DFT results

Calculations on the (001) face of IrO₄Sr (space group C2/c) (t_film = 7.6 Å) with r2SCAN yield a theoretical bandgap of 0.00 eV.
Calculations on the (101̄0) face of InPd₄Sc₂Zn (space group R3̄m) (t_film = 6.5 Å) with HSE06 yield a theoretical bandgap of 0.00 eV.
With HSEsol, we obtain for the (100) face of MgSe₂Zn (space group Pmn2₁) (t_film = 6.1 Å) a theoretical bandgap of 3.25 eV.
With HSE06, we obtain for LaYBi2 (space group R-3m) a theoretical bandgap of 0.00 eV.